First-principles data

1. Rb2Pt3US6 (Fmmm): r²SCAN shifted to the HSE06 gap refractive index at 589 nm (along a) 2.74, refractive index at 589 nm (along b) 2.35, refractive index at 589 nm (along c) 2.77
2. PbCrO(BO3) (Pnma): r²SCAN+U shifted to the HSE06 gap onset of direct absorption at 1 per μm 3.60 eV, calculated onset above band gap 0.20 eV, onset of direct absorption at 10 per μm 4.77 eV, direct absorption at 589 nm 0.00 per μm, efficiency of an ideal solar cell 0.5 μm thick by direct absorption 0.8 %
3. In3UCl7 (Cm): r²SCAN+U volume 32 Å³/atom
4. SrSnSe2F (P4/nmm): HSE06 calculated band gap with spin-orbit coupling 0.00 eV
5. MnVF4 (Cmmm): r²SCAN+U gap slope with pressure 10.7 meV/GPa, calculated gap slope with log volume -1.05 eV, calculated least direct gap slope with log volume 0.07 eV, log moment slope with log volume 0.07, hydrostatic bulk modulus 98.0 GPa
6. ZrSn2 (Fddd): r2SCAN reflectance (450 nm) 55 %, reflectance (550 nm) 53 %, reflectance (633 nm) 53 %, reflectance (650 nm) 53 %
7. BaIrO4 (P-1): r2SCAN mean electron mass 19.00 m_e
8. ordered Cs0.4Na0.6Cl (Immm): r²SCAN + spin-orbit coupling valence spin splitting 0.00 meV, valence spin splitting coefficient α 0.00 eV Å, conduction spin splitting 0.00 meV, conduction spin splitting coefficient α 0.00 eV Å
9. MgAg2Sb (P4/mmm): r2SCAN electrons per atom (filled shells, Ag 4d) 9.9, band centre from the Fermi level (filled shells, Ag 4d) -5.27 eV, electrons per atom (filled shells, Sb 5s) 1.8, band centre from the Fermi level (filled shells, Sb 5s) -9.70 eV, electrons per atom (filled shells, Sb 5p) 4.3, band centre from the Fermi level (filled shells, Sb 5p) -3.42 eV
10. YAgGa2 (Cmcm): r2SCAN electrons per atom (filled shells, Y 4d) 2.1, band centre from the Fermi level (filled shells, Y 4d) -2.47 eV, electrons per atom (filled shells, Ag 4d) 9.7, band centre from the Fermi level (filled shells, Ag 4d) -5.58 eV, electrons per atom (filled shells, Ga 4s) 1.1, band centre from the Fermi level (filled shells, Ga 4s) -6.86 eV
11. Cu6TiNbSe8 (P-42m): r2SCAN shear modulus 19.4 GPa, Young's modulus 49.0 GPa, Poisson ratio 0.26, density 5.30 g/cm³, hydrostatic bulk modulus 34.5 GPa, universal anisotropy index 0.54
12. trifluorophenylboronic acid (C6H4BF3O2) (P21/c): r²SCAN+rVV10 mean Bader basin volume (C) 9.8 Å³, mean Bader basin volume (H) 3.6 Å³, mean Bader basin volume (B) 2.0 Å³, mean Bader basin volume (O) 16.6 Å³, mean Bader basin volume (F) 14.6 Å³
13. LaZrRh (P4/nmm): r2SCAN mean Bader basin volume (La) 26.5 Å³, mean Bader basin volume (Zr) 16.4 Å³, mean Bader basin volume (Rh) 31.3 Å³
14. Ru2HfSn (P4/mmm): r2SCAN nearest neighbours (Ru–Hf) 2.77 Å, nearest neighbours (Ru–Sn) 2.77 Å
15. BaPdP2 (Cmcm): r2SCAN width of hyperbolic range 0.00 eV, mean interband ε2 from 800 to 2500 nm 24
16. Rb2FeSbF6 (I4/mmm): r²SCAN+U net moment 0.0 μB/atom